{"formula": "amorphous SrTiO3", "case": "reaction Sr-O + H2O → Sr-OH + H-O of one molecule with one Sr-O bond, at one 2.59 Å bond picked as typical, with the attacked Sr bonded to 7 O, and the leaving O to 1 Ti and 3 Sr at angles of 89°, 97° and 110° to the bond, with the molecule beside it, before it reacts", "xc": "r2SCAN+rVV10", "remark": "a learned potential made the glass; other bonds change too", "distance from the attacked Sr to the leaving O [Å]": 4.18, "distance from the attacked Sr to the molecule's O [Å]": 2.49, "distance from the molecule's O to the transferred H [Å]": 1.01, "distance from the leaving O to the transferred H [Å]": 3.66}